Formula, System, Method, Largest Cl-Sc-N angle [degrees]
gaseous ScCl3(NMe3)⁻, "doublet, anion of: trichloro(trimethylamine)scandium", ωB97X-D3(BJ), 122